Crystal  Symmetry  Case  Theory  Remark  Result
NbAl  P213  -  HISS  -  density of states within about 0.2 eV of the Fermi energy 0.629 states/eV per atom
ordered Cu3In0.5Al0.5  P-6m2  -  r2SCAN  -  density of states within about 0.2 eV of the Fermi energy 0.308 states/eV per atom
Zr3AuZn2  P4/mmm  -  HISS  -  density of states within about 0.2 eV of the Fermi energy 0.469 states/eV per atom
VNbMoP3  R3  (0001)-plane biaxial strain: -1.6%  r2SCAN  -  density of states within about 0.2 eV of the Fermi energy 0.492 states/eV per atom; total energy per atom referenced to zero strain 6.793 meV/atom; direction-averaged in-plane stress σip (positive for tension) -4.671 GPa
ordered Ga0.75Al0.25P0.5Sb0.5  P3m1  -  OFR2  -  density of states within about 0.2 eV of the Fermi energy 0.027 states/eV per atom
ordered W0.75Mo0.25  Ama2  -  HISS+SOC  doubtful  density of states within about 0.2 eV of the Fermi energy 0.201 states/eV per atom
AlB2-type ZrB2  -  -  HSE12+SOC  -  density of states within about 0.2 eV of the Fermi energy 0.077 states/eV per atom
Pt3ZnGa2  P4/mmm  -  v2-sregTM  -  density of states within about 0.2 eV of the Fermi energy 0.301 states/eV per atom
HfRu2Sn  Fm-3m  with the lattice vectors of TiRu2Sn  SOGGA11  -  density of states within about 0.2 eV of the Fermi energy 0.104 states/eV per atom
L12 Ni3Pd  -  -  rVV10  -  density of states within about 0.2 eV of the Fermi energy 1.691 states/eV per atom; average electron speed at the Fermi level 2.489 10⁵ m/s; spin polarisation of the electronic states near the Fermi level -78.83 %; shear modulus (VRH average) 80.00 GPa; isotropic Young's modulus in the Voigt–Reuss–Hill (VRH) scheme 209.4 GPa; C11 251.5 GPa
rock-salt ScSe  Fm-3m  (001)-plane biaxial strain: -2%  LDA  -  density of states within about 0.2 eV of the Fermi energy 0.545 states/eV per atom; average electron speed at the Fermi level 7.003 10⁵ m/s; total energy per atom referenced to zero strain 14.37 meV/atom; direction-averaged in-plane stress σip (positive for tension) -6.170 GPa
CSi3  R3m  -  mTASK  -  density of states within about 0.2 eV of the Fermi energy 0.102 states/eV per atom
Pt3Se4Te2  P3m1  +1.6% [11-20] uniaxial strain, lateral dimensions fixed  HSE06+D3(BJ)  -  density of states within about 0.2 eV of the Fermi energy 0.241 states/eV per atom; total energy per atom referenced to zero strain 3.636 meV/atom; stress along the uniaxial loading direction (positive for tension) 3.448 GPa
ZrPtGa  P63/mmc  -0.75% uniaxial strain along [11-20]  HSE06  -  density of states within about 0.2 eV of the Fermi energy 0.510 states/eV per atom; total energy per atom referenced to zero strain 0.654 meV/atom; stress along the uniaxial loading direction (positive for tension) -1.774 GPa
SrLaAgCu  F-43m  -  HSEsol  -  density of states within about 0.2 eV of the Fermi energy 0.721 states/eV per atom; average electron speed at the Fermi level 4.401 10⁵ m/s
NaLiTlSb  R3m  -  r2SCAN  -  density of states within about 0.2 eV of the Fermi energy 0.080 states/eV per atom
Ti4InSiN2  P-6m2  -  r2SCAN  -  density of states within about 0.2 eV of the Fermi energy 0.506 states/eV per atom
MgYAu2Cd2  P-3m1  (0001)-plane biaxial strain: +1.5%  LDA+SOC  -  density of states within about 0.2 eV of the Fermi energy 0.495 states/eV per atom
MgCrH6  R-3  -  PBEsol+SOC  -  density of states within about 0.2 eV of the Fermi energy 0.115 states/eV per atom; maximum site-projected spin moment 2.219 Bohr magnetons; maximum absolute local orbital moment 0.010 Bohr magnetons
VTiCN  R-3m  -  vdW-DF-cx  -  density of states within about 0.2 eV of the Fermi energy 0.446 states/eV per atom
MoRu  P4/nmm  -  PBEsol  -  density of states within about 0.2 eV of the Fermi energy 1.096 states/eV per atom; average electron speed at the Fermi level 3.394 10⁵ m/s; Drude ħω_p (rms average over x, y and z) 5.811 eV; Drude ħω_p (ab-plane component) 6.486 eV; orientation-averaged ρλ product 6.673 10⁻¹⁶ Ω m²; product of resistivity and electron mean free path in the ab plane 5.551 10⁻¹⁶ Ω m²
Co2Cd2Ge  P-3m1  -  r2SCAN  -  density of states within about 0.2 eV of the Fermi energy 0.715 states/eV per atom
PtTa2S3Se3  P3m1  -  SCAN+rVV10  -  density of states within about 0.2 eV of the Fermi energy 0.418 states/eV per atom
Nb5Ru  P4/mmm  uniaxially strained by +0.8% along [100]  mBEEF  -  density of states within about 0.2 eV of the Fermi energy 0.750 states/eV per atom; total energy per atom referenced to zero strain 0.571 meV/atom; stress along the uniaxial loading direction (positive for tension) 1.499 GPa
Hf2ZrVN4  Pmm2  with the lattice vectors of Hf2ZrTaN4  BLYP  -  density of states within about 0.2 eV of the Fermi energy 0.484 states/eV per atom
MgWPt2  P4/mmm  -  PBEsol  -  density of states within about 0.2 eV of the Fermi energy 0.505 states/eV per atom; shear modulus (VRH average) 108.4 GPa; isotropic Young's modulus in the Voigt–Reuss–Hill (VRH) scheme 274.2 GPa; C11 422.2 GPa; C12 47.92 GPa; C13 134.0 GPa
PdAlO2  R-3m  -  LDA (VWN)  -  density of states within about 0.2 eV of the Fermi energy 0.131 states/eV per atom
MoP2  C2/m  (001)-plane biaxial strain: +3%  HSE06  -  density of states within about 0.2 eV of the Fermi energy 0.178 states/eV per atom; total energy per atom referenced to zero strain 30.13 meV/atom; direction-averaged in-plane stress σip (positive for tension) 10.64 GPa
PdNi2In  P4/mmm  -  BLYP  -  density of states within about 0.2 eV of the Fermi energy 1.035 states/eV per atom; average electron speed at the Fermi level 2.371 10⁵ m/s; spin polarisation of the electronic states near the Fermi level -55.72 %; maximum site-projected spin moment 0.309 Bohr magnetons
Au3Al  P63/mmc  -  HSE06  -  density of states within about 0.2 eV of the Fermi energy 0.283 states/eV per atom
La3CuGe3  Imm2  -3% (001) biaxial strain, out-of-plane dimension fixed  PBEsol  -  density of states within about 0.2 eV of the Fermi energy 0.757 states/eV per atom; total energy per atom referenced to zero strain 23.12 meV/atom; direction-averaged in-plane stress σip (positive for tension) -5.507 GPa
TiAuZn2  F-43m  with the lattice vectors of TiPdZn2  HSE12  -  density of states within about 0.2 eV of the Fermi energy 0.343 states/eV per atom; average electron speed at the Fermi level 5.874 10⁵ m/s